Calculated properties

Crystal & Symmetry & Theory & Result \\
\hline
rhombohedral Al$_3$Mg$_2$S$_8$V & No. 166 & r2SCAN & magnitude of the Al quadrupole coupling constant 1.41 MHz; highest NQR transition frequency for Al 0.396 MHz; EFG tensor eigenvalue V$_{zz}$ for V -7.49 ×10²¹ V/m²; V-site field-gradient asymmetry parameter 0.82; magnitude of the V quadrupole coupling constant 9.42 MHz; highest NQR transition frequency for V 1.87 MHz \\
C15H17NO3 & P21 & r²SCAN+rVV10 & EFG tensor eigenvalue V$_{zz}$ for N -8.32 ×10²¹ V/m²; N-site field-gradient asymmetry parameter 0.07; magnitude of the N quadrupole coupling constant 4.11 MHz; highest NQR transition frequency for N 3.15 MHz \\
CsAuNpTe3 & Cmcm & r²SCAN+rVV10 & separation of the two highest valence bands in the VBM spin channel 0.03 eV \\
tetragonal AlIn$_2$Sc$_9$ & No. 123 & r2SCAN & B$_0$ 66 GPa \\
orthorhombic Br$_5$Cs$_2$CuHg & No. 36 & r²SCAN+rVV10 & heat of formation -1.16 eV atom⁻¹ \\
monoclinic C$_{10}$H$_{16}$N$_2$O$_4$ & No. 14 & r²SCAN+rVV10 shifted to the HSE06 gap & lowest photon energy with direct absorption coefficient α$_{dir}$ ≥ 1 μm⁻¹ 4.75 eV; calculated absorption edge offset above E$_g$ 0.37 eV; lowest photon energy with direct absorption coefficient α$_{dir}$ ≥ 10 μm⁻¹ 5.10 eV; absorption coefficient at 589 nm from direct transitions 0.00 per μm; photovoltaic efficiency limit of a 0.5 μm film from direct optical transitions 0.0 % \\
monoclinic Cl$_5$Nd$_3$S$_2$ & No. 14 & r²SCAN+rVV10 & electron effective mass along the b axis 1.6 m_e; electron effective mass along c 2.5 m_e; effective mass of electrons normal to the (100) plane 15 m_e \\
trigonal GaInLa$_2$Pd$_4$ & No. 164 & r2SCAN & ρλ figure of merit along the worst transport axis 32.1 ×10⁻¹⁶ Ω m² \\
goethite (FeO(OH)) & Pnma & r²SCAN+U shifted to the HSE06 gap & lowest photon energy with direct absorption coefficient α$_{dir}$ ≥ 1 μm⁻¹ 3.76 eV; calculated absorption edge offset above E$_g$ 0.44 eV; lowest photon energy with direct absorption coefficient α$_{dir}$ ≥ 10 μm⁻¹ 3.92 eV; absorption coefficient at 589 nm from direct transitions 0.00 per μm; photovoltaic efficiency limit of a 0.5 μm film from direct optical transitions 0.6 % \\
monoclinic C$_3$H$_3$F$_3$N$_4$ & No. 14 & r²SCAN+rVV10 & n(F 2p) per atom summed over filled states 5.2; barycentre of the filled part of the F 2p band referenced to the valence band edge E$_v$ -6.23 eV \\
L21 AlCo$_2$Hf & - & r2SCAN & B$_0$ 162 GPa \\
tetragonal CoSiZr$_4$ & No. 97 & r2SCAN & EFG tensor eigenvalue V$_{zz}$ for Zr 8.65 ×10²¹ V/m²; Zr-site field-gradient asymmetry parameter 0.61; magnitude of the Zr quadrupole coupling constant 36.8 MHz; highest NQR transition frequency for Zr 10.4 MHz; EFG tensor eigenvalue V$_{zz}$ for Co -1.63 ×10²¹ V/m²; Co-site field-gradient asymmetry parameter 0.09 \\